Simulation summary

an extra Au atom in amorphous HfSiO4 (charge -1, Fermi level at mid-gap, mean over cells' lowest sites) was studied in DD-PBE0 on r²SCAN geometries (remark: not checked against measurements; a learned potential made the glass), where its insertion energy relative to an isolated Au atom equals -0.06 eV.

Within RPBE, tantalum trialuminide (I4/mmm, #139) (D0₂₂, ideal shear in the (001)[010] system, relaxed (other stresses zero)) is found to have a Cauchy shear stress at 1.4% shear strain of 1.40 GPa, a Cauchy shear stress at 3.5% shear strain of 3.46 GPa, a Cauchy shear stress at 7% shear strain of 6.71 GPa, a Cauchy shear stress at 10.5% shear strain of 9.58 GPa, a Cauchy shear stress at 14% shear strain of 11.9 GPa and a Cauchy shear stress at 17.5% shear strain of 13.6 GPa.

The band of the antisymmetric C-H stretch of CH3 bonded to C (12 modes per cell) at the reacting site after the step O-H* + Hf(OiPr)4 → O-Hf(OiPr)3* + iPrOH on α-cristobalite SiO2(101) with 4.9 single silanols per nm² (1.6 nm² cell) was studied in rev-vdW-DF2 (remark: such values missed their lab check in r2SCAN+rVV10; the product may have lower forms), where its intensity-weighted mean harmonic frequency equals 3011 cm-1.

Within binary-encounter-Bethe (BEB) theory on G0W0 levels//ωB97X-D3(BJ), gaseous MoOCl(OMe) (name: chloro(methoxo)oxomolybdenum) (remark: not checked against measurements) is found to have an electron collisional ionisation rate coefficient in a Maxwellian plasma with kT_e = 2 eV of 3.5e-16 m³/s, an electron collisional ionisation rate coefficient in a Maxwellian plasma with kT_e = 3 eV of 2.9e-15 m³/s, an electron collisional ionisation rate coefficient in a Maxwellian plasma with kT_e = 5 eV of 1.9e-14 m³/s and an electron collisional ionisation rate coefficient in a Maxwellian plasma with kT_e = 10 eV of 9.9e-14 m³/s.

Within r²SCAN, C substituted at Si sites of the B20 CoSi(001)/WC-type TaN(0001) coincidence interface, Ta-terminated on the TaN side (1.54 nm² of interface per solute atom, surface cell ratio 8:21, relative rotation 0°, residual TaN strain -0.5% / -1.5%) (remark: not checked against measurements; an idealized interface, with no sites tried inside the TaN; r2SCAN probably overstates its magnetism; may not be fully relaxed; the host has moments that may be an artifact; the interface was relaxed in a higher electronic state; the conductor would break within itself first) is found to have an E<sub>FS</sub>^seg, bulk CoSi substitutional site to CoSi fracture surface (negative if bound) of -1.46 eV.

An In atom (with a share of the trapped electrons; neighbours O at 2.16, 2.17, 2.22, 2.26 and 2.30 Å; nearest metal In at 3.03 Å; 1.9 Å from the defect) at an O vacancy with one H 2.4 Å away (charge -1; as H on metal; the missing O was bonded to 3 In and 1 Ga; the metals nearest to the vacant site are Ga at 1.4 Å, In at 1.9 Å, In at 2.1 Å, In at 2.5 Å and Ga at 3.4 Å) in amorphous form of InGaZnO<sub>4</sub> was studied in LAK on r²SCAN geometries (remark: such values missed their lab check, which had only other elements; a learned potential made the glass; it may ionize in a larger cell; metals trap two of the electrons, and in HSE06 such forms are almost never as stable as charge +1; the sign means little, as η is near 1), where its ¹¹⁵In nuclear quadrupole coupling constant (C_Q) equals -86 MHz and its quadrupolar asymmetry equals 0.90.

Within LAK on r²SCAN geometries, an In atom (bonded to 5 O; 3.66 Å from the defect) at an O vacancy holding two H (charge 0; as two H on metals; the missing O was bonded to 3 In and 1 Ga; nearest metals In at 2.1 Å, Ga at 2.2 Å, In at 2.3 Å, In at 2.4 Å and In at 3.3 Å) in amorphous InGaO_x (In/Ga = 3/1) (remark: such values missed their lab check, which had only other elements; a learned potential made the glass) is found to have a ¹¹⁵In nuclear quadrupole coupling constant (C_Q) of 259 MHz.

the step HCOOH* → CHOH* + O* on DMPD-precovered Ru(0001) (1.3 DMPD/nm²) (1.59 nm² cell, dmpd: 2,4-dimethylpentadienyl) was studied in RPBE//rev-vdW-DF2 (remark: any barrier to entering the layer is left out), where its TS energy vs. gas-phase reactant equals 0.78 eV.

Ag<sub>i</sub> diffusion in zirconium diboride (P6/mmm, #191) was studied in PBEsol on r²SCAN geometries (remark: not checked against measurements; a lower path may be missing), where its E<sub>m</sub> in the (001) plane equals 3.74 eV, its upper bound on the 3D migration barrier equals 4.00 eV and its direct interstitial hopping barrier (no intermediate substitutional configuration) equals 0.12 eV.

An O atom (bonded to 1 In and 2 Ga; 1.95 Å from the defect) at interstitial H (charge +1; as a hydroxyl; nearest metals Ga at 2.4 Å, Ga at 2.6 Å, Ga at 2.9 Å, Ga at 2.9 Å and In at 3.1 Å) in amorphous InGaO_x (In/Ga = 1/5) was studied in r²SCAN (remark: such values missed their lab check; a learned potential made the glass; includes a lasting rearrangement of the glass; the sign means little, as η is near 1), where its ¹⁷O quadrupolar coupling constant C_Q equals -4.22 MHz and its quadrupolar asymmetry equals 0.92.

a free-standing (-111) slab of monoclinic (P21/c) HfO<sub>2</sub> with 6 cation layers (H<sub>2</sub>O coverage of 2 per face, 2 Y in place of Hf and 1 missing O per 44 Å² cell, dopants in the second cation plane from the surface) was studied in LDA on r²SCAN+rVV10 geometries (remark: not checked against measurements), where its doping reaction energy (reactant: bixbyite Y<sub>2</sub>O<sub>3</sub>, by-product: monoclinic HfO<sub>2</sub>) equals 0.498 eV per Y.

A surface Ti atom (bonded to 5 N, and to Br of the adsorbate; 0.1 Å below the adsorbate-free surface's top heavy atom; one of 3 alike) beside reacted SiBr4 (split into Br3Si (on Ti) and Br (on Ti)) on bare TiN(100) (coverage 0.86 per nm²) was studied in RPBE ΔSCF on r²SCAN+rVV10 geometries (remark: its lab check passed, but had no case like this; its calibration, in a metal, may not carry over; other products may be lower), where its Ti 2p3/2 core-level binding energy (CLBE, Fermi-level reference, aligned to one measured peak) equals 454.94 eV.

An O atom (bonded to 2 In, 1 Ga and 1 Zn; 3.94 Å from the defect) at interstitial H (charge -1; as a hydroxyl; nearest metals Ga at 2.4 Å, Zn at 2.5 Å, In at 2.6 Å, In at 2.8 Å and In at 2.9 Å) in amorphous In-Ga-Zn oxide (In:Ga:Zn = 3:1:1) was studied in r²SCAN (remark: such values missed their lab check; a learned potential made the glass; it may ionize in a larger cell; metals trap two of the electrons, and in HSE06 such forms are almost never as stable as charge +1; includes a lasting rearrangement of the glass; the sign means little, as η is near 1), where its ¹⁷O quadrupolar coupling constant C_Q equals 2.31 MHz and its quadrupolar asymmetry equals 0.97.

Within r²SCAN, Ag migration by the interstitial mechanism in NbN (P-6m2) is found to have a QTAIM (Bader) net atomic charge of Ag at the saddle point of 0.03 e, an Ag magnetic moment at the saddle point of 0 μB, a transition-state relaxation volume of 28.5 Å³, a minimum Ag-N distance at the transition state of 2.00 Å and a minimum Ag-Nb distance at the transition state of 2.32 Å.

the SnSSe-over-SnS<sub>2</sub> heterostructure (S-Sn-Se upward) with a top-layer displacement of 7/12 along the long cell diagonal relative to AbC CbA stacking (ABC notation read from the bottom, anion planes capitalized, common strained lattice, AbC AcB reached at 1/3) was studied in r²SCAN+rVV10 (remark: not checked against measurements), where its energy referenced to the AbC AcB stacking order equals 7.51 meV per unit cell, its perpendicular distance between facing atomic planes of neighbouring layers equals 3.108 Å and its potential step (top vacuum minus bottom vacuum) equals 293.9 mV.

Within r²SCAN+rVV10, polar orthorhombic (Pca21) ZrO<sub>2</sub> with Al on 3.12% of the cation sites and V on 3.12% of the cation sites (σ = 0, single SQS configuration, Zr<sub>30</sub>AlVO<sub>64</sub>) is found to have a mean Bader charge on Al atoms of 2.59 e, a mean Bader charge on Zr atoms of 2.69 e, a mean Bader charge on V atoms of 2.36 e and a mean Bader charge on O atoms of -1.34 e.

A surface Hf atom (bonded to 5 O, and to O of the adsorbate; 0.8 Å below the adsorbate-free surface's top heavy atom) beside intact adsorbed N2O on bare, unpassivated (001) surface of the monoclinic polymorph of HfO<sub>2</sub> (at a coverage of 0.95/nm²) was studied in r²SCAN on r²SCAN+rVV10 geometries (remark: the surface is metastable, as it has a lower form), where its ground-state q<sub>Bader</sub>(Hf) equals 2.63 e and its Bader charge of Hf with the core hole (hole charge included) equals 2.77 e.

Within rev-vdW-DF2, an ordered monolayer of the amine C12H27N (R-NH2 → RNH2*, R = dodecyl) on bare Ti(0001) (4.49 molecules per nm², 1 per cell) (remark: this kind of calculation missed its lab check; r2SCAN+rVV10's magnetism here may be an artefact; such tilts were far too large; without spin, though the layer may be magnetic) is found to have a chain tilt with respect to the substrate normal of 38 deg.

Within RPBE//rev-vdW-DF2, the surface reaction RhCl(CO)<sub>2</sub>(ads) → Rh(CO)<sub>2</sub>(ads) + Cl(ads) on Al/Rh-terminated RhAl(110) initially covered with C<sub>2</sub>H<sub>5</sub> at 4.0 per nm² (surface cell area 1.01 nm²) (remark: the clean surface's value is doubtful) is found to have a transition-state destabilisation relative to the clean surface, both energies referenced to the gas (positive = less stable) of 0.97 eV.

Within harmonic transition-state theory on r²SCAN+rVV10//rev-vdW-DF2, the reaction Ni(CH<sub>2</sub>CHCH<sub>2</sub>)* + O* → Ni* + CH<sub>2</sub>CHCH<sub>2</sub>O* on Ni(111) (remark: the same calculation in rev-vdW-DF2 missed its lab check on barriers; only an estimate, as no saddle converged) is found to have a log10(k<sub>f</sub>/s⁻¹) at 200 °C, per site at unit coverages of -3.4, a log10(k<sub>f</sub>/s⁻¹) at 300 °C, per site at unit coverages of -0.7, a log10(k<sub>f</sub>/s⁻¹) at 400 °C, per site at unit coverages of 1.2 and a log10(k<sub>rev</sub>/s⁻¹) at 300 °C, per site at unit coverages of 5.3.

a wurtzite ZnO(0001) capacitor with Re(0001) electrodes under short-circuit boundary conditions (8 cation monolayers (ML), hcp Re lattice-matched to the film by strain, one domain) was studied in RPBE on r²SCAN+rVV10 geometries (remark: not checked against measurements; an interface reacted; a band edge is near the Fermi level in r2SCAN+rVV10, so carriers may spill into the film), where its out-of-plane internal field E<sub>int</sub> in the film (positive if parallel to the polarization) equals 4.2 MV/cm.

gaseous TeH(NCO) (name: hydrido(isocyanato)tellurium) was studied in G0W0@ωB97X-D3(BJ)//ωB97X-D3(BJ), where its ionization energy of occupied level 1, counted from the highest, degenerate levels grouped equals 8.7 eV.

Within RPBE//r²SCAN+rVV10, the ligand transfer F* + SiCl3(CH3) → Cl* + SiFCl2(CH3), which hands Cl to a top La atom (originally bonded to 9 F) on (0001) LaF<sub>3</sub> (1.33 nm² surface cell) (remark: r2SCAN+rVV10 missed its lab check on barriers; other bonds change too) is found to have an E<sub>TS</sub> − E<sub>IS</sub> of 0.52 eV, a TS energy relative to separated reactants of 0.83 eV, a reverse barrier height referenced to the adsorbed products of 0.94 eV and an overall barrier height with desorption, max(E<sub>j</sub> − E<sub>i</sub>) for state j after state i of 0.87 eV.

Li migration by the interstitial mechanism in TiSi (Pnma) (axes b < c < a) was studied in RPBE on r²SCAN geometries (remark: not checked against measurements), where its migration energy along [010] equals 1.56 eV, its barrier to long-range 3D migration equals 1.97 eV and its transition-state solution energy of Li, highest saddle, vs. elemental bulk Li equals 4.24 eV.